Calculated properties

crystal & space group & theory & bulk elastic modulus [GPa] & expt. \\
\hline
cubic BeS₂ & Pa3̄ & r2SCAN meta-GGA & 93 & - \\
triclinic Cs₄Te₃SeS₂ & P1 & r2SCAN+rVV10 & 16 & - \\
trigonal Al₃Tc₃Hf₂Sc₄ & P3̄m1 & r2SCAN meta-GGA & 131 & - \\
rhombohedral ordered Rb₀.₇₅Li₀.₂₅F & R3̄c & r2SCAN+rVV10 & 33 & - \\
monoclinic GaIn₃LiP₃TeS & P2 & r2SCAN+rVV10 & 55 & - \\
B3ON2H & Cm & r2SCAN+rVV10 & 53 & - \\
monoclinic InSr₂LiB₄O₁₀ & P2₁/c & r2SCAN meta-GGA & 92 & - \\
cubic RuReSi₂ & Fm3̄m & DFT (PBEsol) & 285 & - \\
monoclinic AlCo₃Cu₄O₈ & P2/m & r2SCAN+U & 197 & - \\
hcp Al & - & r2SCAN meta-GGA & 89 & Al (Fm-3m): bulk modulus = 70 GPa (typical value) \\
monoclinic GaMgSiN₃ & Cc & r2SCAN meta-GGA & 191 & - \\
rhombohedral WDy₆O₁₂ & R3̄ & r2SCAN meta-GGA & 161 & - \\
orthorhombic GaLiB₂O₅ & Ima2 & r2SCAN meta-GGA & 123 & - \\
tetragonal AuKH₃ & I4/mmm & r2SCAN+rVV10 & 22 & - \\
trigonal Co₂H & P3̄m1 & r2SCAN meta-GGA & 221 & - \\
monoclinic W₂HfO₈ & C2/c & r2SCAN+rVV10 & 121 & W2HfO8 (α, P213): bulk modulus = 69 GPa (298 K) \\
tetragonal SnSc₂SbTe₂ & P4̄m2 & r2SCAN+rVV10 & 69 & - \\
hexagonal Nb₃PaO₁₀ & P6mm & r2SCAN+rVV10 & 170 & - \\
monoclinic CsOF₈P & P2₁/c & r2SCAN+rVV10 & 13 & - \\
elpasolite FeKCs₂F₆ & - & r2SCAN meta-GGA & 40 & - \\
tetragonal Be₄AgCu₅ & P4/m & r2SCAN meta-GGA & 149 & - \\
triclinic Ni₂NaKO₄ & P1 & r2SCAN+U & 58 & - \\
orthorhombic Nb₂Ni₄O₉ & Pbcn & r2SCAN+U & 180 & - \\
trigonal Ga₂AsTe & P3̄m1 & r2SCAN+rVV10 & 36 & - \\